First-principles data

formula  system  theory  remark  result
low-density a-InGaZnO$_{4}$ (ρ = 4.75 g/cm³)  O atom (bonded to 1 In and 2 Ga; to 2 Ga and 1 Zn without the defect; 2.61 Å from the defect) at an O vacancy holding two H (charge 0; as two H on metals; the missing O was bonded to 2 In, 1 Ga and 1 Zn; nearest metals In at 2.0 Å, Ga at 2.3 Å, Zn at 2.6 Å, In at 2.6 Å and Zn at 3.5 Å)  r2SCAN  not checked against measurements; a learned potential made the glass; includes a lasting rearrangement of the glass; with the core hole its sign may differ  initial-state O 1s core-level binding energy shift relative to the O average in the defect-free film 0.10 eV; O 1s binding energy shift in the initial-state approximation, relative to the same atom without the defect -0.41 eV
amorphous GaZnO_x (Ga/Zn = 5/1)  O atom (bonded to 2 Ga and 1 Zn; 3.22 Å from the defect) at an O vacancy (charge 0; the missing O was bonded to 3 Ga; nearest metals Ga at 1.5 Å, Ga at 1.5 Å, Ga at 2.0 Å, Ga at 3.2 Å and Zn at 3.3 Å)  r2SCAN  not checked against measurements; a learned potential made the glass; with the core hole its sign may differ  initial-state O 1s core-level binding energy shift relative to the O average in the defect-free film -0.41 eV; O 1s binding energy shift in the initial-state approximation, relative to the same atom without the defect -0.09 eV
amorphous InGaO_x (In/Ga = 1/2)  O atom (bonded to 2 In and 1 Ga; 3.75 Å from the defect) at an O vacancy holding one H (charge +1; as H on metal; the missing O was bonded to 2 Ga; nearest metals Ga at 1.8 Å, Ga at 2.0 Å, Ga at 2.7 Å, In at 3.3 Å and In at 3.6 Å)  r2SCAN  not checked against measurements; a learned potential made the glass; without the cell's charged background, about 0.2 eV higher per unit of positive charge; with the core hole its sign may differ  initial-state O 1s core-level binding energy shift relative to the O average in the defect-free film -0.15 eV; O 1s binding energy shift in the initial-state approximation, relative to the same atom without the defect 0.02 eV
amorphous GaZnO_x (Ga/Zn = 1/1)  O atom (bonded to 1 Ga and 3 Zn; 3.44 Å from the defect) at interstitial H (charge +1; as a hydroxyl; nearest metals Zn at 2.4 Å, Zn at 2.4 Å, Zn at 2.6 Å, Ga at 2.7 Å and Zn at 2.7 Å)  r2SCAN  not checked against measurements; a learned potential made the glass; includes a lasting rearrangement of the glass; without the cell's charged background, about 0.2 eV higher per unit of positive charge; with the core hole its sign may differ  initial-state O 1s core-level binding energy shift relative to the O average in the defect-free film 0.55 eV; O 1s binding energy shift in the initial-state approximation, relative to the same atom without the defect -0.10 eV
amorphous In-Ga-Zn oxide (In:Ga:Zn = 1:4:1)  O atom (bonded to 1 Ga and 2 Zn; 3.01 Å from the defect) at an O vacancy holding one H (charge -1; as H on metal; the missing O was bonded to 1 In and 2 Ga; nearest metals In at 1.7 Å, Ga at 1.9 Å, Ga at 1.9 Å, Ga at 3.2 Å and Ga at 3.6 Å)  r2SCAN  not checked against measurements; a learned potential made the glass; metals trap two of the electrons, and in HSE06 such forms are almost never as stable as charge +1; without the cell's charged background, about 0.2 eV higher per unit of positive charge; with the core hole its sign may differ  initial-state O 1s core-level binding energy shift relative to the O average in the defect-free film -0.71 eV; O 1s binding energy shift in the initial-state approximation, relative to the same atom without the defect -0.03 eV
amorphous InZnO_x (In/Zn = 2/1)  O atom (bonded to 3 In and 1 Zn; 3.25 Å from the defect) at an O vacancy holding one H (charge -1; as H on metal; the missing O was bonded to 2 In and 2 Zn; nearest metals Zn at 2.1 Å, Zn at 2.2 Å, In at 2.5 Å, In at 2.5 Å and In at 3.2 Å)  r2SCAN  not checked against measurements; a learned potential made the glass; the structure isn't a minimum in HSE06; it may ionize in a larger cell; metals trap two of the electrons, and in HSE06 such forms are almost never as stable as charge +1; includes a lasting rearrangement of the glass; without the cell's charged background, about 0.2 eV higher per unit of positive charge; with the core hole its sign may differ  initial-state O 1s core-level binding energy shift relative to the O average in the defect-free film 0.32 eV; O 1s binding energy shift in the initial-state approximation, relative to the same atom without the defect 0.15 eV
a-InGaZnO (In:Ga:Zn = 2:1:3)  O atom (bonded to 2 In, 1 Ga and 1 Zn; to 1 In, 1 Ga and 1 Zn without the defect; 2.82 Å from the defect) at interstitial H (charge -1; as a hydroxyl; nearest metals Zn at 2.3 Å, Zn at 2.3 Å, Zn at 2.5 Å, Zn at 2.6 Å and Zn at 2.8 Å)  r2SCAN  not checked against measurements; a learned potential made the glass; metals trap two of the electrons, and in HSE06 such forms are almost never as stable as charge +1; includes a lasting rearrangement of the glass; without the cell's charged background, about 0.2 eV higher per unit of positive charge; with the core hole its sign may differ  initial-state O 1s core-level binding energy shift relative to the O average in the defect-free film -0.11 eV; O 1s binding energy shift in the initial-state approximation, relative to the same atom without the defect -0.17 eV
amorphous InGaO_x (In/Ga = 2/1)  O atom (bonded to 3 In and 1 Ga; 3.96 Å from the defect) at interstitial H (charge +1; as a hydroxyl; nearest metals Ga at 2.4 Å, In at 2.6 Å, Ga at 2.8 Å, Ga at 2.9 Å and In at 3.0 Å)  r2SCAN  not checked against measurements; a learned potential made the glass; without the cell's charged background, about 0.2 eV higher per unit of positive charge; with the core hole its sign may differ  initial-state O 1s core-level binding energy shift relative to the O average in the defect-free film 0.60 eV; O 1s binding energy shift in the initial-state approximation, relative to the same atom without the defect 0.04 eV
amorphous InGaO_x (In/Ga = 3/1)  O atom (bonded to 3 In and 1 Ga; 3.56 Å from the defect) at an O vacancy holding one H (charge +1; as H on metal; the missing O was bonded to 3 In and 1 Ga; nearest metals Ga at 1.8 Å, In at 2.2 Å, In at 2.3 Å, In at 2.8 Å and Ga at 3.4 Å)  r2SCAN  not checked against measurements; a learned potential made the glass; without the cell's charged background, about 0.2 eV higher per unit of positive charge; with the core hole its sign may differ  initial-state O 1s core-level binding energy shift relative to the O average in the defect-free film 0.81 eV; O 1s binding energy shift in the initial-state approximation, relative to the same atom without the defect 0.08 eV
a-InGaZnO (In:Ga:Zn = 1:3:6)  O atom (bonded to 1 In, 1 Ga and 1 Zn; 1.51 Å from the defect) at interstitial H (charge +1; as a hydroxyl; nearest metals Ga at 2.4 Å, Ga at 2.5 Å, Zn at 2.6 Å, Zn at 2.7 Å and Ga at 2.9 Å)  r2SCAN  not checked against measurements; a learned potential made the glass; without the cell's charged background, about 0.2 eV higher per unit of positive charge; with the core hole its sign may differ  initial-state O 1s core-level binding energy shift relative to the O average in the defect-free film 0.17 eV; O 1s binding energy shift in the initial-state approximation, relative to the same atom without the defect 0.50 eV
a-InGaZnO (In:Ga:Zn = 2:3:1)  O atom (neighbours Ga at 1.81 Å (which has 4 O), Ga at 1.85 Å (3 O), In at 2.24 Å (6 O); 3.26 Å from the defect) at an O vacancy (charge 0; the missing O was bonded to 1 In and 2 Ga; nearest metals Ga at 1.7 Å, Ga at 1.8 Å, In at 2.6 Å, In at 3.2 Å and Zn at 3.5 Å)  r2SCAN  not checked against measurements; a learned potential made the glass; with the core hole its sign may differ  initial-state O 1s core-level binding energy shift relative to the O average in the defect-free film -0.29 eV; O 1s binding energy shift in the initial-state approximation, relative to the same atom without the defect -0.25 eV
amorphous InZnO_x (In/Zn = 5/1)  O atom (bonded to 4 In; 3.08 Å from the defect) at interstitial H (charge -1; as a hydroxyl; nearest metals Zn at 2.5 Å, In at 2.6 Å, In at 2.9 Å, In at 2.9 Å and In at 3.0 Å)  r2SCAN  not checked against measurements; a learned potential made the glass; it may ionize in a larger cell; metals trap two of the electrons, and in HSE06 such forms are almost never as stable as charge +1; without the cell's charged background, about 0.2 eV higher per unit of positive charge; with the core hole its sign may differ  initial-state O 1s core-level binding energy shift relative to the O average in the defect-free film 0.28 eV; O 1s binding energy shift in the initial-state approximation, relative to the same atom without the defect -0.01 eV
amorphous GaZnO_x (Ga/Zn = 1/2)  O atom (bonded to 2 Ga and 1 Zn; 3.86 Å from the defect) at interstitial H (charge -1; as H on metal; nearest metals Zn at 1.6 Å, Zn at 1.7 Å, Ga at 2.7 Å, Zn at 3.0 Å and Ga at 3.5 Å)  r2SCAN  not checked against measurements; a learned potential made the glass; usually not the lowest form at this charge; includes a lasting rearrangement of the glass; without the cell's charged background, about 0.2 eV higher per unit of positive charge; with the core hole its sign may differ  initial-state O 1s core-level binding energy shift relative to the O average in the defect-free film -0.06 eV; O 1s binding energy shift in the initial-state approximation, relative to the same atom without the defect 0.02 eV
amorphous InZnO_x (In/Zn = 1/5)  O atom (bonded to 2 In and 2 Zn; 2.86 Å from the defect) at interstitial H (charge +1; as a hydroxyl; nearest metals Zn at 2.3 Å, Zn at 2.4 Å, In at 2.5 Å, In at 2.7 Å and Zn at 2.9 Å)  r2SCAN  not checked against measurements; a learned potential made the glass; without the cell's charged background, about 0.2 eV higher per unit of positive charge; with the core hole its sign may differ  initial-state O 1s core-level binding energy shift relative to the O average in the defect-free film 0.10 eV; O 1s binding energy shift in the initial-state approximation, relative to the same atom without the defect 0.03 eV
a-InGaZnO (In:Ga:Zn = 3:2:1)  O atom (bonded to 2 In and 1 Ga; 1.96 Å from the defect) at an O vacancy (charge +2; the missing O was bonded to 1 In and 2 Ga; nearest metals In at 2.3 Å, Ga at 2.3 Å, Ga at 2.4 Å, In at 2.9 Å and In at 3.4 Å)  r2SCAN  not checked against measurements; a learned potential made the glass; includes a lasting rearrangement of the glass; without the cell's charged background, about 0.2 eV higher per unit of positive charge; with the core hole its sign may differ  initial-state O 1s core-level binding energy shift relative to the O average in the defect-free film 0.07 eV; O 1s binding energy shift in the initial-state approximation, relative to the same atom without the defect 0.54 eV
amorphous form of Ga$_{2}$O$_{3}$  O atom (bonded to 3 Ga; 2.62 Å from the defect) at an O vacancy (charge 0; the missing O was bonded to 3 Ga; nearest metals Ga at 1.4 Å, Ga at 1.8 Å, Ga at 2.2 Å, Ga at 2.8 Å and Ga at 3.0 Å)  r2SCAN  not checked against measurements; a learned potential made the glass; with the core hole its sign may differ  initial-state O 1s core-level binding energy shift relative to the O average in the defect-free film 0.39 eV; O 1s binding energy shift in the initial-state approximation, relative to the same atom without the defect 0.09 eV
amorphous InGaO_x (In/Ga = 1/5)  O atom (bonded to 3 Ga; 2.08 Å from the defect) at an O vacancy (charge +2; the missing O was bonded to 1 In and 2 Ga; nearest metals Ga at 1.9 Å, In at 2.2 Å, Ga at 2.3 Å, Ga at 3.2 Å and Ga at 3.3 Å)  r2SCAN  not checked against measurements; a learned potential made the glass; without the cell's charged background, about 0.2 eV higher per unit of positive charge; with the core hole its sign may differ  initial-state O 1s core-level binding energy shift relative to the O average in the defect-free film 0.98 eV; O 1s binding energy shift in the initial-state approximation, relative to the same atom without the defect 0.54 eV
a-InGaZnO (In:Ga:Zn = 5:1:3)  O atom (bonded to 2 In and 2 Zn; 2.73 Å from the defect) at an O vacancy (charge +2; the missing O was bonded to 2 In and 2 Zn; nearest metals In at 2.3 Å, In at 2.5 Å, Zn at 2.5 Å, Zn at 2.7 Å and Zn at 2.8 Å)  r2SCAN  not checked against measurements; a learned potential made the glass; includes a lasting rearrangement of the glass; without the cell's charged background, about 0.2 eV higher per unit of positive charge; with the core hole its sign may differ  initial-state O 1s core-level binding energy shift relative to the O average in the defect-free film 0.50 eV; O 1s binding energy shift in the initial-state approximation, relative to the same atom without the defect 0.27 eV
a-InGaZnO (In:Ga:Zn = 2:1:2)  O atom (neighbours Zn at 1.92 Å (which has 4 O), Zn at 2.00 Å (4 O), In at 2.05 Å (6 O)), pristine structure from quench run 7  r2SCAN  not checked against measurements; a learned potential made the glass  initial-state O 1s core-level binding energy shift relative to the O average in the defect-free film -0.50 eV
a-InGaZnO (In:Ga:Zn = 1:1:4)  O atom (bonded to 4 Zn; 2.80 Å from the defect) at an O vacancy holding one H (charge -1; as H on metal; the missing O was bonded to 1 In and 2 Zn; nearest metals Zn at 1.6 Å, Zn at 1.8 Å, In at 1.8 Å, In at 2.8 Å and Zn at 2.8 Å)  r2SCAN  not checked against measurements; a learned potential made the glass; metals trap two of the electrons, and in HSE06 such forms are almost never as stable as charge +1; without the cell's charged background, about 0.2 eV higher per unit of positive charge; with the core hole its sign may differ  initial-state O 1s core-level binding energy shift relative to the O average in the defect-free film -0.23 eV; O 1s binding energy shift in the initial-state approximation, relative to the same atom without the defect -0.10 eV
a-InGaZnO (In:Ga:Zn = 5:1:6)  O atom (bonded to 2 In and 1 Zn; 2.97 Å from the defect) at an O vacancy (charge +2; the missing O was bonded to 2 In and 2 Zn; nearest metals Zn at 2.1 Å, In at 2.2 Å, In at 2.3 Å, Zn at 2.4 Å and Zn at 3.2 Å)  r2SCAN  not checked against measurements; a learned potential made the glass; without the cell's charged background, about 0.2 eV higher per unit of positive charge; with the core hole its sign may differ  initial-state O 1s core-level binding energy shift relative to the O average in the defect-free film -0.40 eV; O 1s binding energy shift in the initial-state approximation, relative to the same atom without the defect 0.01 eV
amorphous InZnO_x (In/Zn = 1/2)  O atom (bonded to 2 In and 3 Zn; 3.57 Å from the defect) at interstitial H (charge -1; as a hydroxyl; nearest metals Zn at 2.4 Å, Zn at 2.4 Å, Zn at 2.4 Å, Zn at 2.4 Å and In at 2.5 Å)  r2SCAN  not checked against measurements; a learned potential made the glass; it may ionize in a larger cell; metals trap two of the electrons, and in HSE06 such forms are almost never as stable as charge +1; without the cell's charged background, about 0.2 eV higher per unit of positive charge; with the core hole its sign may differ  initial-state O 1s core-level binding energy shift relative to the O average in the defect-free film -0.07 eV; O 1s binding energy shift in the initial-state approximation, relative to the same atom without the defect 0.04 eV
amorphous form of In$_{2}$O$_{3}$  O atom (of a hydroxyl; neighbours In at 2.10 Å (which has 5 O), In at 2.27 Å (6 O); H at 0.981 Å; 0.98 Å from the defect) at interstitial H (charge +1; as a hydroxyl; nearest metals In at 2.6 Å, In at 2.6 Å, In at 2.6 Å, In at 2.7 Å and In at 2.8 Å)  r2SCAN  not checked against measurements; a learned potential made the glass; without the cell's charged background, about 0.2 eV higher per unit of positive charge; with the core hole its sign may differ  initial-state O 1s core-level binding energy shift relative to the O average in the defect-free film 0.56 eV; O 1s binding energy shift in the initial-state approximation, relative to the same atom without the defect 0.92 eV
amorphous GaZnO_x (Ga/Zn = 1/5)  O atom (bonded to 2 Ga and 1 Zn; 3.49 Å from the defect) at an O vacancy holding one H (charge -1; as H on metal; the missing O was bonded to 1 Ga and 3 Zn; nearest metals Zn at 1.6 Å, Zn at 2.2 Å, Zn at 2.2 Å, Ga at 2.3 Å and Zn at 3.3 Å)  r2SCAN  not checked against measurements; a learned potential made the glass; it may ionize in a larger cell; metals trap two of the electrons, and in HSE06 such forms are almost never as stable as charge +1; without the cell's charged background, about 0.2 eV higher per unit of positive charge; with the core hole its sign may differ  initial-state O 1s core-level binding energy shift relative to the O average in the defect-free film 0.26 eV; O 1s binding energy shift in the initial-state approximation, relative to the same atom without the defect 0.25 eV